vacancy-compensated La-doped Hf0.5Zr0.5O2 in the antipolar Pbca structure, 12.5% La on cation sites, 3.12% V_O on O sites, lattice-matched to the polar phase's (111) plane under +2% biaxial strain, own minimum-energy orientation, cation disorder from a single Hf14Zr14La4O62 SQS | DFT-LDA (remark: not checked against measurements; the polar phase is strongly distorted) | relative energy with respect to the ferroelectric Pca2_1 film: -3.8 meV per formula unit
calcium-doped HfO2, monoclinic P21/c polymorph, 6.25% cation-site substitution, 3.12% of O sites vacant as compensation, lattice-matched to the polar phase's (001) plane under -2% biaxial strain, own minimum-energy orientation, cation disorder from a single Hf30Ca2O62 SQS | r2SCAN+rVV10 (remark: not checked against measurements) | relative energy with respect to the ferroelectric Pca2_1 film: -10.0 meV per formula unit
antipolar orthorhombic (Pbca) Hf0.5Zr0.5O2 doped with 6.25 cat.% Sn, lattice-matched to the polar phase's (111) plane under 0% biaxial strain, own minimum-energy orientation, cation disorder from a single Hf15Zr15Sn2O64 SQS | DFT-LDA (remark: not checked against measurements) | relative energy with respect to the ferroelectric Pca2_1 film: -14.3 meV per formula unit
ZrO2 in the tetragonal P42/nmc structure with Nd replacing 6.25% of the cations, charge-balanced by vacancies on 1.56% of the O sites, lattice-matched to the polar phase's (111) plane under -2% biaxial strain, own minimum-energy orientation, cation disorder from a single Zr30Nd2O63 SQS | r2SCAN+rVV10 (remark: this method missed its lab check) | relative energy with respect to the ferroelectric Pca2_1 film: -14.1 meV per formula unit
indium-doped ZrO2, monoclinic P21/c polymorph, 6.25% cation-site substitution, 1.56% of O sites vacant as compensation, lattice-matched to the polar phase's (111) plane under +2% biaxial strain, own minimum-energy orientation, cation disorder from a single Zr30In2O63 SQS | GGA-PBEsol (remark: not checked against measurements) | relative energy with respect to the ferroelectric Pca2_1 film: -15.3 meV per formula unit
polar Pca2₁ Hf0.5Zr0.5O2 containing Mg on 6.25% of cation sites together with compensating O-site vacancies on 3.12% of O sites, lattice-matched to the polar phase's (111) plane under 0% biaxial strain, own minimum-energy orientation, cation disorder from a single Hf15Zr15Mg2O62 SQS | DFT-LDA (remark: not checked against measurements) | relative energy with respect to the ferroelectric Pca2_1 film: 0.0 meV per formula unit
vacancy-compensated Be-doped Hf0.5Zr0.5O2 in the antipolar Pbca structure, 3.12% Be on cation sites, 1.56% V_O on O sites, lattice-matched to the polar phase's (001) plane under +2% biaxial strain, own minimum-energy orientation, cation disorder from a single Zr16Hf15BeO63 SQS | GGA-PBEsol (remark: not checked against measurements) | relative energy with respect to the ferroelectric Pca2_1 film: -19.4 meV per formula unit
polar orthorhombic (Pca21) ZrO2 with Sr on 6.25% of the cation sites and compensating vacancies on 3.12% of the O sites, clamped to the polar phase's (001) plane at -2% biaxial strain, in its own lowest orientation, one quasi-random Zr30Sr2O62 cell | DFT-LDA (remark: not checked against measurements) | relative energy with respect to the ferroelectric Pca2_1 film: -24.1 meV per formula unit
antipolar orthorhombic (Pbca) Hf0.5Zr0.5O2 doped with 12.5 cat.% Ce, lattice-matched to the polar phase's (001) plane under -2% biaxial strain, own minimum-energy orientation, cation disorder from a single Hf14Zr14Ce4O64 SQS | HSE06 on r2SCAN+rVV10 geometries (remark: not checked against measurements) | relative energy with respect to the ferroelectric Pca2_1 film: -31.6 meV per formula unit
polar Pca2₁ HfO2 containing Gd on 6.25% of cation sites together with compensating O-site vacancies on 1.56% of O sites, lattice-matched to the polar phase's (111) plane under +3% biaxial strain, own minimum-energy orientation, cation disorder from a single Hf30Gd2O63 SQS | r2SCAN+rVV10 (remark: not checked against measurements) | relative energy with respect to the ferroelectric Pca2_1 film: 0.0 meV per formula unit
HfO2 in the tetragonal P42/nmc structure with Y replacing 12.5% of the cations, charge-balanced by vacancies on 3.12% of the O sites, lattice-matched to the polar phase's (001) plane under +2% biaxial strain, own minimum-energy orientation, cation disorder from a single Hf28Y4O62 SQS | GGA-PBEsol (remark: the same calculation in r2SCAN+rVV10 missed its lab check; the tetragonal cell is distorted, and is tetragonal only on average) | relative energy with respect to the ferroelectric Pca2_1 film: -4.0 meV per formula unit
polar Pca2₁ HfO2 containing La on 12.5% of cation sites together with compensating O-site vacancies on 3.12% of O sites, lattice-matched to the polar phase's (001) plane under 0% biaxial strain, own minimum-energy orientation, cation disorder from a single Hf28La4O62 SQS | GGA-PBEsol (remark: not checked against measurements) | relative energy with respect to the ferroelectric Pca2_1 film: 0.0 meV per formula unit
Hf0.5Zr0.5O2 in the tetragonal P42/nmc structure with Ba replacing 6.25% of the cations, charge-balanced by vacancies on 3.12% of the O sites, lattice-matched to the polar phase's (111) plane under -2% biaxial strain, own minimum-energy orientation, cation disorder from a single Hf15Zr15Ba2O62 SQS | r2SCAN+rVV10 (remark: this method missed its lab check; the tetragonal cell is distorted, and is tetragonal only on average) | relative energy with respect to the ferroelectric Pca2_1 film: -23.9 meV per formula unit
antipolar orthorhombic (Pbca) Hf0.5Zr0.5O2 with Ca on 6.25% of the cation sites and compensating vacancies on 3.12% of the O sites, clamped to the polar phase's (001) plane at +2% biaxial strain, in its own lowest orientation, one quasi-random Hf15Zr15Ca2O62 cell | GGA-PBEsol (remark: not checked against measurements) | relative energy with respect to the ferroelectric Pca2_1 film: -30.3 meV per formula unit
gadolinium-doped HfO2, monoclinic P21/c polymorph, 12.5% cation-site substitution, 3.12% of O sites vacant as compensation, lattice-matched to the polar phase's (111) plane under +2% biaxial strain, own minimum-energy orientation, cation disorder from a single Hf28Gd4O62 SQS | r²SCAN (remark: not checked against measurements) | relative energy with respect to the ferroelectric Pca2_1 film: 7.5 meV per formula unit
indium-doped HfO2, monoclinic P21/c polymorph, 6.25% cation-site substitution, 1.56% of O sites vacant as compensation, lattice-matched to the polar phase's (001) plane under -2% biaxial strain, own minimum-energy orientation, cation disorder from a single Hf30In2O63 SQS | GGA-PBEsol (remark: not checked against measurements) | relative energy with respect to the ferroelectric Pca2_1 film: -48.4 meV per formula unit